DFT results

optB88-vdW gives AuIPTe [Pmc2$_{1}$] (remark: doubtful: the cell and its end members may not have kept one structure) an energy relative to the composition-weighted average of AuTe$_{2}$I and AuP$_{2}$I in their Pmma forms of 10.93 meV/atom.